Computed values

* Ge2TeSe6 (C2/m): r2SCAN+rVV10 crystallographic density D$_x$ 5.617 g/cm3, average nearest-neighbour interatomic distance 2.592 Å, a-axis length 16.23 Å, cell length b 3.699 Å, lattice parameter c 7.585 Å, β angle of the conventional unit cell 104.3 deg